DFT results

1. wurtzite AlN (P63mc), As on N's site, charge +1, spin 1/2, about C3v symmetry, nucleus: N with 4 Al at 1.85 to 1.90 Å, 3.1 Å from the atom with the most spin, mean of 3 alike: r2SCAN on HSE06 geometries quadrupole coupling eQVzz/h of ¹⁴N 0.26 MHz, net spin on the atom (in its Voronoi cell) 0.072 electrons